niobium ruthenium boride (NbRuB) (space group Pmma), r²SCAN geometry, b < c < a setting
functional: HSE06 + Boltzmann transport with a constant mean free path
remark: the same calculation in r2SCAN missed its lab check; a component's sign depends on the scattering that is assumed; so anisotropic that a polycrystal's value can lie far from the mean
ordinary weak-field Hall coefficient at 295 K (negative if electron-like) (field along a): -1.22 ×10⁻¹⁰ m³/C
ordinary weak-field Hall coefficient at 295 K (negative if electron-like) (field along b): -11.8 ×10⁻¹⁰ m³/C
ordinary weak-field Hall coefficient at 295 K (negative if electron-like) (field along c): -5.42 ×10⁻¹⁰ m³/C
ordinary weak-field Hall coefficient at 295 K (negative if electron-like) (averaged over directions): -6.14 ×10⁻¹⁰ m³/C

gas-phase ion-pair formation e⁻ + ZrF4(SMe2) → ZrF3(SMe2)⁺ + F⁻ + e⁻
functional: PBE0-D3(BJ)//ωB97X-D3(BJ)
remark: not checked against measurements
thermochemical threshold energy at 0 K: 9.15 eV